Within PBEsol, Ba2Sr2HfTiS8 in Amm2 (remark: doubtful: the cell and its end members may not have kept one structure) is found to have an excess enthalpy over a mechanical mixture of I4mm BaSrTiS4 and I4mm BaSrHfS4 of 1.772 meV atom⁻¹.